formula & system & theory & result \\
\hline
wurtzite ZnO with Ca on 25% of the cation sites & (0001) film at +1% biaxial strain, one quasi-random Zn36Ca12O48 cell & r2SCAN+rVV10 & mean Born effective charge of zinc at right angles to the c axis 2.06 e; mean Z*zz of Zn (z ∥ c) 2.05 e; mean Born effective charge of calcium at right angles to the c axis 2.24 e; mean Z*zz of Ca (z ∥ c) 2.36 e; mean Born effective charge of oxygen at right angles to the c axis -2.10 e; mean Z*zz of O (z ∥ c) -2.13 e \\
Li/B co-substituted wurtzite ZnO with cation-site fractions of 25% Li and 25% B & fully relaxed, single Zn24Li12B12O48 SQS & r2SCAN+rVV10 & mean Born effective charge of zinc at right angles to the c axis 2.00 e; mean Z*zz of Zn (z ∥ c) 2.09 e; mean Born effective charge of lithium at right angles to the c axis 1.05 e; mean Z*zz of Li (z ∥ c) 1.07 e; mean Born effective charge of boron at right angles to the c axis 2.37 e; mean Z*zz of B (z ∥ c) 2.19 e \\
wurtzite ZnO with Ca on 8.33% of the cation sites & (0001) film at -3% biaxial strain, one quasi-random Zn44Ca4O48 cell & r2SCAN+rVV10 & mean Born effective charge of zinc at right angles to the c axis 2.03 e; mean Z*zz of Zn (z ∥ c) 2.15 e; mean Born effective charge of calcium at right angles to the c axis 2.32 e; mean Z*zz of Ca (z ∥ c) 2.33 e; mean Born effective charge of oxygen at right angles to the c axis -2.05 e; mean Z*zz of O (z ∥ c) -2.17 e \\
monoclinic (P21/c) HfO2 with Zn on 9.38% of the cation sites and compensating vacancies on 4.69% of the O sites & stress-free, one quasi-random Hf29Zn3O61 cell & r2SCAN+rVV10 & Born effective charge Z* of Zn (average) 2.44 e; Born effective charge Z* of Hf (average) 5.04 e; Born effective charge Z* of O (average) -2.52 e \\
wurtzite ZnO doped with 33.3% Mg on the cation sites & (0001) film, equibiaxial strain +3%, one SQS realization, cell contents Zn32Mg16O48 & r2SCAN+rVV10 & mean Born effective charge of zinc at right angles to the c axis 2.05 e; mean Z*zz of Zn (z ∥ c) 2.06 e; mean Born effective charge of magnesium at right angles to the c axis 1.88 e; mean Z*zz of Mg (z ∥ c) 2.03 e; mean Born effective charge of oxygen at right angles to the c axis -2.00 e; mean Z*zz of O (z ∥ c) -2.05 e \\
P6_3mc ZnO & (0001) growth plane, +2% biaxial strain & r2SCAN+rVV10 & mean Born effective charge of zinc at right angles to the c axis 2.11 e; mean Z*zz of Zn (z ∥ c) 2.12 e; mean Born effective charge of oxygen at right angles to the c axis -2.11 e; mean Z*zz of O (z ∥ c) -2.12 e \\
t-ZrO2:Zn (P42/nmc) with 3.12% Zn on the cation sublattice and 1.56% charge-compensating V_O on the O sublattice & on a (111) polar-phase template at 0% epitaxial strain, in its own energetically favored orientation, one Zr31ZnO63 quasirandom configuration & r2SCAN+rVV10 & Born effective charge Z* of Zn (average) 2.35 e; Born effective charge Z* of Zr (average) 5.41 e; Born effective charge Z* of O (average) -2.70 e \\
tetragonal (P42/nmc) ZrO2 co-doped with 3.12 at.% Zn and 3.12 at.% W (cation basis) & fully relaxed, single Zr30ZnWO64 SQS & r2SCAN+rVV10 & Born effective charge Z* of Zn (average) 2.50 e; Born effective charge Z* of Zr (average) 5.43 e; Born effective charge Z* of W (average) 6.87 e; Born effective charge Z* of O (average) -2.69 e \\
polar orthorhombic (Pca21) ZrO2 with Zn on 9.38% of the cation sites and compensating vacancies on 4.69% of the O sites & stress-free, one quasi-random Zr29Zn3O61 cell & r2SCAN+rVV10 & Born effective charge Z* of Zn (average) 2.42 e; Born effective charge Z* of Zr (average) 5.28 e; Born effective charge Z* of O (average) -2.63 e \\
wurtzite ZnO doped with 16.7% Mg on the cation sites & (0001) film, equibiaxial strain +3%, one SQS realization, cell contents Zn40Mg8O48 & r2SCAN+rVV10 & mean Born effective charge of zinc at right angles to the c axis 2.09 e; mean Z*zz of Zn (z ∥ c) 2.10 e; mean Born effective charge of magnesium at right angles to the c axis 1.90 e; mean Z*zz of Mg (z ∥ c) 2.03 e; mean Born effective charge of oxygen at right angles to the c axis -2.06 e; mean Z*zz of O (z ∥ c) -2.09 e \\
Zn-substituted polar orthorhombic Hf0.5Zr0.5O2 with Zn on 3.12% of cation sites and 1.56% of the O sites vacant to compensate it & fully relaxed, single Zr16Hf15ZnO63 SQS & r2SCAN+rVV10 & Born effective charge Z* of Zn (average) 2.40 e; Born effective charge Z* of Hf (average) 5.22 e; Born effective charge Z* of Zr (average) 5.30 e; Born effective charge Z* of O (average) -2.63 e \\
hexagonal wurtzite ZnO containing magnesium on 50% of cation sites, arranged as whole columns along [0001] & relaxed lattice, Zn24Mg24O48 simulation cell & r2SCAN+rVV10 & mean Born effective charge of zinc at right angles to the c axis 1.98 e; mean Z*zz of Zn (z ∥ c) 2.04 e; mean Born effective charge of magnesium at right angles to the c axis 1.87 e; mean Z*zz of Mg (z ∥ c) 1.92 e; mean Born effective charge of oxygen at right angles to the c axis -1.92 e; mean Z*zz of O (z ∥ c) -1.98 e \\